Computed values

sapphire (Al₂O₃), Ir_Al, charge -3, spin 1/2, about C1 symmetry, nucleus: Al with 3 O at 1.79 to 1.81 Å, 2.34 Å from the atom with the most spin; DD-PBE0 on HSE06 geometries (remark: this charge is never the stable one; the isotropic part lacks core polarization); a_iso(²⁷Al) -13.9 MHz; ²⁷Al anisotropic hyperfine constant b (A∥ = a + 2b) 0.44 MHz
aluminum nitride AlN, Ni_Al, charge -2, spin 1/2, about Cs symmetry, nucleus: Al with 4 N at 1.82 to 1.91 Å, 3.17 Å from the atom with the most spin; PBEsol on HSE06 geometries (remark: the isotropic part lacks core polarization); a_iso(²⁷Al) 4.12 MHz; ²⁷Al anisotropic hyperfine constant b (A∥ = a + 2b) 0.65 MHz